Simulation summary

At the RPA@r2SCAN level, the magnesium mercury telluride MgHgTe2 (P-4m2, no. 115) shows a mixing enthalpy with respect to F-43m HgTe and F-43m MgTe of 14.45 meV/atom.